Compound  Case  Theory  Remark  Adsorption energy before reaction (negative if bound) [eV]  Reaction energy (from the separated reactants to the separated products) [eV]  Reaction energy (from the separated reactants to the separated products, at the best site found) [eV]  Reaction energy (from the separated reactants to the adsorbed products, before desorption) [eV]  Desorption energy of the gaseous product [eV]
(101)-oriented alpha-cristobalite SiO₂ with a silanol number of 4.9 OH/nm2 (all single silanols)  reaction O-H* + Ta(OEt)5 → O-Ta(OEt)4* + EtOH (first ligand exchange), cell area 1.63 nm²  r²SCAN+rVV10  not checked against measurements  -1.67  -0.92  -1.46  -2.09  1.17